## Al at the hcp Ru (21-31) twin grain boundary, one solute atom per 0.93 nm²
DFT-PBEsol results
remark: the same calculation in r2SCAN missed its lab check
ΔE_seg for the most stable segregation site, bulk Ru substitutional reference (negative = attractive): -0.65 eV